Computed values

Q: What does HISS give for H interstitial near the interface of noncrystalline SiO₂ on noncrystalline InGaZnO₄ (model 2) (0.4 Å into the amorphous SiO2 from interface 2, bonded to 1 O at charge +1, bonded to 1 Zn at charge -1) (remark: one site in one model; one charge is only metastable; the H stays a proton, with its electrons on the stack's own atoms; its depth differs with its charge; the same calculation in HSE06 missed its lab check)?
A: The transition level above valence band of amorphous InGaZnO4 (+1/0) is 5.46 eV.

Q: What does HISS give for a Ga vacancy with added 3 H near the interface of amorphous Al₂O₃ on amorphous InGaZnO₄ (0.4 Å into the amorphous InGaZnO4 from interface 1) (remark: one site in one model; a metastable level in HSE06; the same calculation in HSE06 missed its lab check)?
A: The transition level above valence band of amorphous InGaZnO4 (+2/+1) is 2.06 eV and the transition level above valence band of amorphous InGaZnO4 (+1/0) is 0.90 eV.

Task: estimate the TASK result for missing O atom with H added, near the boundary of amorphous HfO₂ on amorphous InGaZnO₄ (1.1 Å into the amorphous HfO2 from interface 1) (remark: one site in one model; a metastable level in HSE06; the passivant doesn't stay bonded at the defect; includes a wider rearrangement of the stack; its depth differs with its charge; the same calculation in HSE06 missed its lab check).
Answer: transition level above valence band of amorphous InGaZnO4 (+2/+1) 1.26 eV